DFT results

r²SCAN+rVV10//rev-vdW-DF2 predicts that the reaction SiI* → I* + Si* on Si-terminated ZrSi2(021) (axes c < a < b) (remark: not checked against measurements) has a ΔrE for separately adsorbed species of -0.59 eV. optB88-vdW//rev-vdW-DF2 predicts that cyclo[CCHCHCHCHCH] adsorbed on Si-terminated C49-TiSi2(021) (axes a < c < b) (remark: the same calculation in rev-vdW-DF2 missed its lab check) has a formation energy w.r.t. CH4(g) + H2(g) of 5.80 eV.